Calculated properties

When Sc substituting for W in WTi2O6 in C222 (1 in 4) is calculated with optB88-vdW, the electronic density of states near the Fermi level (within about 0.4 eV) is 0.335 states/eV per atom, the DOS spin polarization near EF is 8.68 %, the total spin moment ms of the cell is 4.02 μ_B and the maximum local spin moment is 0.696 μ_B.

We ran MACE-MPA-0 (machine-learned potential) on a thallium-on-mercury substitution in Mg₂HgSe₃ in Cc (1 in 6) and found that its substitution energy E_sub is 0.26 eV.

We ran SG4 on Hf3VAl2C2 in P3m1 (remark: doubtful: it includes the strain energy of another functional's geometry) and found that its ΔEf is -0.64 eV/atom.

When a (101)-oriented surface of Rh₅Zn₄Si in P4/mmm (8.7 Å film) is calculated with r2SCAN, the electronic density of states near the Fermi level (within about 0.2 eV) is 0.561 states/eV per atom.

We ran BLYP on a palladium-on-cadmium substitution in rock-salt cadmium sulphide (1 in 27) (remark: doubtful: it includes the strain energy of another functional's geometry) and found that its substitution energy E_sub is 0.75 eV.

We ran LDA on In substituting for Al (site 1 of 3) in TiAl5 in C2/m (1 in 30) and found that its electronic density of states near the Fermi level (within about 0.4 eV) is 0.644 states/eV per atom.

We ran optB86b-vdW on a (100) film of Ti2In5 (about 10 Å thick, with Cd for the outermost In) and found that its theoretical bandgap energy is 0.00 eV.

We ran r²SCAN+SOC on a (10-10)-oriented surface of IrPt₂ in P-3m1 (7.2 Å film) and found that its surface energy σ is 2.05 J/m^2.

We ran vdW-DF3-opt1 on a tellurium-on-antimony substitution (next to 4 Ga) in ordered In₀.₂Ga₀.₈As₀.₄Sb₀.₆ in I-4m2 (1 in 15) (remark: doubtful: it includes the strain energy of another functional's geometry) and found that its substitution energy E_sub is -0.20 eV.

When neutral hydrogen in an interstitial position in Cu₇BiO₁₂ in Im-3 (40-atom cell, from the pure elements) is calculated with MACE-MPA-0 (machine-learned potential), the E_form is -1.01 eV.

We ran r2SCAN on a (11-20)-oriented surface of Ti₂FeCoSb₂ in R3m (4.1 Å film) (remark: doubtful) and found that its magnetic moment per atom is 0.17 μ_B/atom.

We ran PBEsol on Zr₃Ir₂PdAl₃ in P-62m and found that its electronic density of states near the Fermi level (within about 0.2 eV) is 0.425 states/eV per atom.

When a (101)-oriented surface of Zr₅Al₃ in I4/mcm (12.0 Å film) is calculated with r²SCAN+SOC (remark: doubtful: it includes the strain energy of another functional's geometry), the surface energy σ is 1.77 J/m^2.

When Pb substituting for Zr (next to 6 N) in HfZr3CN3 in P4mm (1 in 12) is calculated with r²SCAN+SOC, the substitution energy E_sub is 7.09 eV.

When TiWMn₄ in F-43m is calculated with AM05, the electronic density of states near the Fermi level (within about 0.4 eV) is 1.454 states/eV per atom.

We ran r²SCAN+SOC on a (100)-oriented surface of Hf₄VN₄ in I4/m (3.4 Å film) and found that its magnetic moment per atom is 0.33 μ_B/atom.

We ran HISS on a (11-20)-oriented surface of V₄InC₂As in P-6m2 (4.5 Å film) and found that its WF is 4.55 eV.

When a (110)-oriented surface of IrPtSi in F-43m (11.9 Å film) is calculated with r2SCAN, the nearest-neighbor distance averaged over all atoms is 2.417 Å, the film thickness (nucleus to nucleus) is 9.925 Å and the minimum interatomic distance is 2.378 Å.

When the (100) surface of Cd2SeTe in P4/nmm (6.2 Å film) is calculated with r²SCAN+D4, the WF is 4.91 eV.

When a (11-20)-oriented surface of ErTlSe₂ in R-3m (4.1 Å film) is calculated with r2SCAN, the surface energy σ is 0.46 J/m^2.

We ran HISS on a 2D form of YZnPS and found that its electron affinity is 4.93 eV.

We ran PET-MAD-S 1.6 (machine-learned potential) on FrLi₂As in Pmmn and found that its ΔEf is -0.67 eV/atom.

When a (110) film of RbK4F5 (about 11 Å thick ({321} on the underlying cubic axes), with Na for the outermost K) is calculated with HSE06, the theoretical bandgap energy is 6.17 eV.

We ran PBEsol on a silicon-on-germanium substitution in orthorhombic copper germanium selenide (1 in 5) (remark: doubtful: it relaxed to a cell whose proportions differ from the given one's by over 8%) and found that its electronic density of states near the Fermi level (within about 0.4 eV) is 0.205 states/eV per atom.